compound  symmetry  case  theory  result
TiCu6Ga  P4/mmm  -  DFT-PBE  density of states within about 0.4 eV of the Fermi energy 0.654 states/eV per atom
monoclinic TaNbO₅ (010) surface  #11  5.7 Å film  HSE06@PBE  electron affinity 3.16 eV